{"formula": "GaSb3Se4Te2", "sg": "Cm, #8", "case": "sheet, 2 layers", "xc": "rev-vdW-DF2", "remark": "doubtful", "electron work function [eV]": 5.0}
{"formula": "HfVS4", "sg": "P2/m", "case": "sheet, 1 layer", "xc": "GGA-PBE", "electron work function [eV]": 5.9}
{"formula": "LaSe", "case": "(110) film, about 8 Å thick", "xc": "optB88-vdW", "electron work function [eV]": 2.8}
{"formula": "CoMoSi(110) surface", "sg": "F-43m, #216", "case": "7.8 Å film", "xc": "GGA-PBE", "electron work function [eV]": 4.5}
{"formula": "Hf3O8W(100) surface", "sg": "Cmmm, #65", "case": "6.8 Å film", "xc": "GGA-PBE", "electron work function [eV]": 4.3}
{"formula": "GeHfNiSi(100) surface", "sg": "Pmn2_1, #31", "case": "3.9 Å film", "xc": "LDA", "electron work function [eV]": 4.7}
{"formula": "In2AsBi", "sg": "P4mm", "case": "sheet, 2 layers", "xc": "r²SCAN+D3(BJ)", "remark": "doubtful", "electron work function [eV]": 4.2}
{"formula": "Fe2Si(001) surface", "sg": "I4/mmm, #139", "case": "13.2 Å film", "xc": "r²SCAN", "remark": "doubtful", "electron work function [eV]": 4.5}
{"formula": "ordered Sc0.5In0.5N(10-10) surface", "sg": "R-3m, #166", "case": "5.6 Å film", "xc": "GGA-PBE", "electron work function [eV]": 4.3}
{"formula": "NiSi2Ti(100) surface", "sg": "Pmmn, #59", "case": "3.8 Å film", "xc": "GGA-PBEsol", "electron work function [eV]": 4.7}
{"formula": "NbRh(110) surface", "sg": "P4/mmm, #123", "case": "10.0 Å film", "xc": "r²SCAN", "electron work function [eV]": 4.3}
{"formula": "MoS2Se2W", "case": "phosphorus dopant on a selenium site (next to 1 Mo and 2 W) in a sheet, 1 in 12", "xc": "r²SCAN", "remark": "doubtful", "electron work function [eV]": 6.0}